We ran PBEsol+D3(BJ) on substitutional Sb on the Ge site (site 1 of 2) in SnGe2Si3N8 (Pm) (1 in 4) (remark: doubtful: it includes the strain energy of another functional's geometry) and found that its ΔE_sub is 3.45 eV.